r2SCAN ΔSCF on r2SCAN+rVV10 geometries run on α-cristobalite SiO2(101) with 4.9 single silanols per nm², surface O atom (bonded to Si, and to Hf of the adsorbate; 0.4 Å below the adsorbate-free surface's top heavy atom) beside the adsorbed product of the step O-Hf(C5H5)(NMe2)2* + O3 → O-Hf(NMe2)2(C5H5O3)* (earlier: HfCp(NMe2)3 binds at O-H and loses NMe2 as HNMe2), coverage 0.61 per nm² (remark: its lab check passed, but had no case like this; the product may have lower forms) finished: core-level O 1s binding energy (from the vacuum level of the adsorbate-free surface, calibrated to one measured line) = 536.74 eV, core-level O 1s binding-energy shift (relative to the substrate's own line) = -1.23 eV, initial-state part of the O 1s shift (relative to the substrate's own line) = -0.51 eV, final-state (screening) part of the O 1s shift (relative to the substrate's own line) = -0.72 eV